First-principles data

Calculations on the reactant complex of the gas-phase reaction Al(CH3CH(CH3)O)(CH3)2 + SiH3OH → Al(CH3CH(CH3)O)(OSiH3)(CH3) + CH4 (singlet; second reactant: a molecular model of a lone silanol, in its smallest model; surface modeled: silica) with PBE0-D3(BJ)//ωB97X-D3(BJ) (remark: not checked against measurements) yield an enthalpy at 298 K relative to the separated reactants of -100.5 kJ/mol. Calculations on a free-standing ZrO$_{2}$ slab (parent phase: polar orthorhombic Pca21, orientation: (111), cation layers: 5) (ε$_{biaxial}$ = +1.5%, bare slab, polar axis ∥ [001]) with r2SCAN+rVV10 (remark: not checked against measurements) yield a mean bond length in cation layer 1 (counted from the polarization's positive face) of 2.118 Å, a mean bond length in cation layer 2 (counted from the polarization's positive face) of 2.142 Å, a mean bond length in cation layer 3 (counted from the polarization's positive face) of 2.141 Å, a mean bond length in cation layer 4 (counted from the polarization's positive face) of 2.145 Å and a mean bond length in cation layer 5 (counted from the polarization's positive face) of 2.131 Å.